## wurtzite gallium(III) nitride [P63mc, hexagonal], interstitial nickel atom (Ni_i), charge +2, spin 1, about C3v symmetry, nucleus: Ga with 4 N at 1.93 to 2.01 Å, 4.07 Å from the atom with the most spin, mean of 3 alike
HSE06 results
quadrupole coupling eQVzz/h of ⁶⁹Ga: 22.3 MHz
field-gradient asymmetry η: 0.10
net spin on the atom (in its Voronoi cell): 0.014 electrons
net s spin on the atom (in its PAW sphere): 0.004 electrons
net p spin on the atom (in its PAW sphere): 0.011 electrons
net d spin on the atom (in its PAW sphere): 0.002 electrons